First-principles data

| formula | symmetry | case | functional | substitutional energy [eV] |
|---|---|---|---|---|
| trigonal W₂SSeTe₂ | P3m1, no. 156 | point defect P_S, 1-in-4 replacement | r2SCAN+D3(BJ) | 1.38 |
| Sr2Bi3 | C2/m | Ag substituting for Bi (9-fold site), 1 in 15 | r2SCAN | 0.26 |